Calculated properties

amorphous In-Ga-Zn oxide (In:Ga:Zn = 2:1:3), O vacancy holding one H (charge 0; with one electron trapped on metals) by LAK on r2SCAN geometries (remark: not checked against measurements; a learned potential made the glass; such forms are almost never the stable ones; most sites may ionize in a larger cell; some sites aren't minima in HSE06; some sites have a separate and much higher structure than the next lower charge's) => mean overall electron spin resonance rms line width due to In, Ga and H hyperfine structure across 10 sites 238.5 mT, smallest overall electron spin resonance rms line width due to In, Ga and H hyperfine structure among 10 sites 14.5 mT, σ of the entire EPR pattern (In, Ga and H hfs), max of 10 sites 550.8 mT, 1σ spread over 10 sites in the rms width of the full EPR spectrum due to In, Ga and H hyperfine splittings 185.1 mT
amorphous In-Zn-O with In:Zn = 1:5, O vacancy with one H 2.7 Å away (charge 0; as H on metal; the missing O was bonded to 1 In and 2 Zn; the metals nearest to the vacant site are In at 1.7 Å, Zn at 2.2 Å, Zn at 2.5 Å, Zn at 2.6 Å and Zn at 3.1 Å) by LAK on r2SCAN geometries (remark: not checked against measurements; a learned potential made the glass; this form is never the stable one in HSE06) => standard deviation of the complete electron paramagnetic resonance line shape from hyperfine coupling to indium, gallium and hydrogen nuclei 468.0 mT, square root of the second central moment of the full EPR spectrum due to In, Ga and H hyperfine interactions without the nucleus contributing most 2.2 mT, PR_spin (fraction of cell, ≈150 atoms) 0.043
low-density a-InGaZnO4 model with ρ = 5.24 g·cm⁻³, O vacancy holding one H (charge 0; as H on metal; the missing O was bonded to 2 In and 2 Zn; nearest metals In at 2.0 Å, Zn at 2.2 Å, Zn at 2.2 Å, In at 2.2 Å and Ga at 2.7 Å) by LAK on r2SCAN geometries (remark: not checked against measurements; a learned potential made the glass; it may ionize in a larger cell; this form is never the stable one in HSE06) => standard deviation of the complete electron paramagnetic resonance line shape from hyperfine coupling to indium, gallium and hydrogen nuclei 66.2 mT, square root of the second central moment of the full EPR spectrum due to In, Ga and H hyperfine interactions without the nucleus contributing most 20.5 mT, PR_spin (fraction of cell, ≈170 atoms) 0.042
amorphous In-Ga-O with In:Ga = 1:5, O vacancy holding one H (charge 0; as H on metal; the missing O was bonded to 1 In and 2 Ga; nearest metals Ga at 1.7 Å, In at 1.9 Å, Ga at 2.3 Å, Ga at 3.3 Å and In at 3.4 Å) by LAK on r2SCAN geometries (remark: not checked against measurements; a learned potential made the glass; this form is never the stable one in HSE06) => standard deviation of the complete electron paramagnetic resonance line shape from hyperfine coupling to indium, gallium and hydrogen nuclei 131.6 mT, square root of the second central moment of the full EPR spectrum due to In, Ga and H hyperfine interactions without the nucleus contributing most 41.5 mT, PR_spin (fraction of cell, ≈180 atoms) 0.029